First-principles data

Formula	Space group	System	lab value	Method	Remark	Result
TaPt2	No. 71	-	-	PBEsol	without LO-TO splitting	highest-frequency Γ mode without LO–TO splitting 173 cm-1
MoNi8	I4/mmm	neutral Ni vacancy (next to 2 Mo and 10 Ni), 27-atom cell	-	r2SCAN	-	average outward movement of the atoms coordinating the defect site -0.024 Å; greatest distance moved by any host atom 0.039 Å
RhNi3	No. 194	(0001) surface plane, 6.1 Å thick film	-	r2SCAN	-	nearest-neighbor distance averaged over all atoms 2.503 Å; film thickness (nucleus to nucleus) 4.065 Å; shortest nearest-neighbor distance 2.500 Å
Ti5Ir3	No. 193	-	-	r2SCAN	-	a-axis length 7.588 Å; length of lattice vector c 5.094 Å
Ba2SrTi3O9	No. 8	Ca atom occupying a Ba lattice site (CaBa), sublattice concentration 1/4	-	PBEsol	-	calculated max. energy gap near EF 1.919 eV; calculated energy gap between occupied and unoccupied states 1.919 eV
LaAsS	No. 62	(010) surface plane, 9.8 Å thick film	-	PET-OMat-S (machine-learned potential)	-	surface energy 1.07 J/m²
MgTiO3	P-1	(100) surface, 15.1 Å film	bulk MgTiO3 (R-3): band gap = 3.7 eV (298 K)	HISS	-	calculated direct gap Eg,dir 6.045 eV
Sr2SnBiO6	No. 225	-	-	r2SCAN	-	formation enthalpy -2.16 eV/atom
TiReMoS3Se3	No. 8	-	-	r²SCAN+rVV10	doubtful: it includes the strain energy of another functional's geometry	formation enthalpy -0.94 eV/atom
Cd5HgS3Se3	No. 8	-	-	PET-OMAD-S (machine-learned potential)	-	formation enthalpy -0.53 eV/atom
Sc4Ni6SiGe	P-3m1	-	-	HSE06	-	calculated band gap 0.00 eV
Mo2WPt6Cu3	No. 65	-	-	HSE06	-	calculated band gap 0.00 eV
Fr2Se3	No. 9	neutral O interstitial defect (O_i), simulation box of 30 atoms	-	r2SCAN	-	greatest distance moved by any host atom 0.211 Å
CaV3O8	No. 12	(110) surface plane, 9.3 Å thick film	-	LDA+U	-	largest on-site spin moment 0.949 Bohr magnetons
La5Se4S	No. 139	-	-	PET-OMAD-S (machine-learned potential)	-	lowest ω_opt(Γ) (< 0 if imaginary) 19.18 cm-1
V15W	No. 65	neutral vanadium vacancy (Vac_V) (site 4 of 7), simulation box of 32 atoms	-	vdW-DF3-opt2	-	density of states within about 0.4 eV of the Fermi energy 1.522 states/eV per atom
ScAuAgGa	No. 216	(110) surface plane, 6.9 Å thick film	-	r²SCAN+SOC	doubtful: the cells may differ in a second way, such as a distortion that only some of them made, so their differences needn't come from the stated change	density of states within about 0.2 eV of the Fermi energy 0.560 states/eV per atom
RbBeCl3	Cmc21	(010) surface, 6.9 Å film	-	HSE12s	-	calculated band gap 6.55 eV
Cd2OTe	No. 122	(110) surface plane, 6.1 Å thick film	-	SevenNet-l3i5 (machine-learned potential)	-	surface energy 0.34 J/m²
YSc6GaN8	No. 25	P atom occupying a N lattice site (PN) (site 4 of 8), sublattice concentration 1/16	-	HSE06	-	a-axis length 4.577 Å; lattice parameter b 4.592 Å; length of lattice vector c 9.176 Å; average nearest-neighbor distance at the 6-coordinate dopant site 2.431 Å; lattice volume change on a per-atom basis 4.169 %
Hf2S2TeSe	-	2D sheet	-	r2SCAN	-	conduction band minimum below the vacuum level 4.88 eV
Mg4NiCu2	No. 166	(0001) surface plane, 7.0 Å thick film	-	HSE06	-	workfunction 3.30 eV
MgNi2Si2	I4/mmm	-	-	r2SCAN	-	volume 13.8 Å³/atom
TiCu2Ga	Fm-3m	-	-	PBEsol	-	volume 13.1 Å³/atom